Within HSE06, Sb substituting for Ta in L12 TaCo3 (Pm-3m) (25% Sb) is found to have a DOS near EF (about ±0.4 eV) of 0.337 states/eV per atom.

A neutral missing Y atom in tetragonal LaYCu₂ (P4/mmm) (32-atom supercell) was studied in mBEEF, where its DOS near EF (about ±0.4 eV) equals 0.773 states/eV per atom.

Within OFR2, Ga substituting for Sn (9-fold site) in Ca3Ni2Sn4 (C2/m) (1 in 16) is found to have a DOS near EF (about ±0.4 eV) of 0.517 states/eV per atom.

A neutral Pt-on-Zr antisite in ZrPt6Al (P4/mmm) (32-atom cell) was studied in PBEsol, where its DOS near EF (about ±0.4 eV) equals 0.673 states/eV per atom.

Within HSE06, the neutral N interstitial in tetragonal PdCuIn₄ (I422) (24-atom supercell) (remark: doubtful) is found to have a DOS near EF (about ±0.4 eV) of 0.280 states/eV per atom.

cubic CeMnNi₄ (F-43m) was studied in r2SCAN, where its DOS near EF (about ±0.4 eV) equals 0.782 states/eV per atom, its spin polarization near the Fermi level equals -47.03 % and its maximum local spin moment equals 4.031 μB.

cubic Ti₄Co₇Ge₆ (Im-3m) was studied in HISS, where its DOS near EF (about ±0.4 eV) equals 0.660 states/eV per atom.

Within r2SCAN, a neutral missing Ca atom in monoclinic Ca₂LaAl₉ (C2/m) (36-atom supercell) is found to have a DOS near EF (about ±0.4 eV) of 0.437 states/eV per atom.